Simulation summary

Q: What does r2SCAN give for Co3Ni intermetallic in P63/mmc, No. 194 (at a pressure of 8 GPa) (remark: doubtful: it includes the strain energy of another functional's geometry)?
A: The enthalpy relative to the P-6m2 phase is -28.70 meV/atom.